r2SCAN+U predicts that Cr₂Si₅O₁₂ [C222, orthorhombic] has a ΔHf of -2.81 eV atom⁻¹.

DFT-PBE predicts that CsTl₄FeO₄ [I-4, tetragonal] has a ΔHf of -0.85 eV atom⁻¹.